{"compound": "Cd2SnSiAsSb3", "space_group": "P1", "method": "DFT-LDA", "formation enthalpy [eV/atom]": 0.02}
{"compound": "SrPd2As2", "space_group": "I4/mmm", "method": "OFR2", "formation enthalpy [eV/atom]": -0.80}
{"compound": "Ti4Ru3In", "space_group": "P4/mmm", "method": "PET-OMat-S (machine-learned potential)", "formation enthalpy [eV/atom]": -0.47}
{"compound": "PbAl4Sb4S", "space_group": "R3m", "method": "r2SCAN meta-GGA", "formation enthalpy [eV/atom]": -0.30}
{"compound": "LaYAg2", "space_group": "Amm2", "method": "HSE06 hybrid DFT", "remark": "doubtful: it includes the strain energy of another functional's geometry", "formation enthalpy [eV/atom]": -0.27}
{"compound": "AuCuAl2Se4", "space_group": "I-4", "method": "PBEsol+D3(BJ)", "formation enthalpy [eV/atom]": -0.44}
{"compound": "Rb2TaCl6", "space_group": "Fm-3m", "observed": "Rb2TaCl6 (phase not stated): formation enthalpy = -1669 kJ/mol (single crystal, 298 K)", "method": "r2SCAN meta-GGA", "formation enthalpy [eV/atom]": -1.90}
{"compound": "ZrRuCoP2", "space_group": "I-4m2", "method": "HSE06 hybrid DFT", "remark": "doubtful: it includes the strain energy of another functional's geometry", "formation enthalpy [eV/atom]": -0.92}
{"compound": "BaGa3Si", "space_group": "I4mm", "method": "TM", "formation enthalpy [eV/atom]": -0.44}
{"compound": "HfCuGeSi", "space_group": "P4/nmm", "method": "HSE06 hybrid DFT", "formation enthalpy [eV/atom]": -0.46}
{"compound": "ZrAuIn", "space_group": "P-6m2", "method": "r2SCAN meta-GGA", "remark": "doubtful: the cell's symmetry or starting geometry may have kept it from a lower structure", "formation enthalpy [eV/atom]": -0.49}
{"compound": "BaCuO2 (barium cuprate)", "space_group": "Cmcm", "method": "r2SCAN meta-GGA", "formation enthalpy [eV/atom]": -1.84}
{"compound": "SrAlGaSe4", "space_group": "Ama2", "method": "r2SCAN meta-GGA", "formation enthalpy [eV/atom]": -1.36}
{"compound": "Ba2AuP", "space_group": "R-3m", "method": "r2SCAN meta-GGA", "formation enthalpy [eV/atom]": -1.05}
{"compound": "YGa2Si2", "space_group": "C2/m", "method": "DFT (PBEsol)", "formation enthalpy [eV/atom]": -0.27}
{"compound": "Ag2CdGeS2Te2", "space_group": "Fmm2", "method": "r2SCAN meta-GGA", "formation enthalpy [eV/atom]": -0.29}
{"compound": "TaRhPt", "space_group": "P63/mmc", "method": "HSE06 hybrid DFT", "formation enthalpy [eV/atom]": -0.76}
{"compound": "Zr2ZnSi2", "space_group": "C2/c", "method": "revTPSS", "remark": "doubtful: it includes the strain energy of another functional's geometry", "formation enthalpy [eV/atom]": -0.85}
{"compound": "Ba2AuO4", "space_group": "I4/mmm", "method": "WC", "formation enthalpy [eV/atom]": -1.88}
{"compound": "Rh2PdSn", "space_group": "I4/mmm", "method": "HSE06 hybrid DFT", "remark": "doubtful: it includes the strain energy of another functional's geometry", "formation enthalpy [eV/atom]": -0.43}
{"compound": "ZrHfN2", "space_group": "Pmma", "method": "r2SCAN meta-GGA", "formation enthalpy [eV/atom]": -1.88}
{"compound": "isokite (CaMgPO4F)", "method": "r2SCAN meta-GGA", "formation enthalpy [eV/atom]": -3.23}
{"compound": "InGa2As3", "space_group": "C2221", "method": "r2SCAN+rVV10", "remark": "doubtful: it includes the strain energy of another functional's geometry", "formation enthalpy [eV/atom]": -0.40}
{"compound": "TaMoInC", "space_group": "P-6m2", "method": "PET-MAD-S 1.6 (machine-learned potential)", "formation enthalpy [eV/atom]": -0.28}
{"compound": "Al2InGa2As5", "space_group": "Cm", "method": "PBEsol+D3(BJ)", "formation enthalpy [eV/atom]": -0.27}
{"compound": "Mg2La2Ag3AuGa2", "space_group": "C2", "method": "BLYP", "remark": "doubtful: it includes the strain energy of another functional's geometry", "formation enthalpy [eV/atom]": -0.42}
{"compound": "NaLaTe2", "space_group": "R-3m", "method": "MS0", "formation enthalpy [eV/atom]": -1.51}
{"compound": "Nb4AuGaC2", "space_group": "P-6m2", "method": "vdW-DF3-opt2", "remark": "doubtful: it includes the strain energy of another functional's geometry", "formation enthalpy [eV/atom]": -0.54}
{"compound": "Rb4H2O2BrCl", "space_group": "Pm", "method": "SevenNet-l3i5 (machine-learned potential)", "formation enthalpy [eV/atom]": -1.54}
{"compound": "Cs2Ag2ZrS3Se", "space_group": "P1", "method": "optB88-vdW", "formation enthalpy [eV/atom]": -1.20}
{"compound": "TaV3CN", "space_group": "Cm", "method": "DFT (PBEsol)", "remark": "doubtful: the cells may differ in a second way, such as a distortion that only some of them made, so their differences needn't come from the stated change", "formation enthalpy [eV/atom]": -0.78}
{"compound": "ScTiB4", "space_group": "P6/mmm", "method": "r2SCAN+SOC", "formation enthalpy [eV/atom]": -1.02}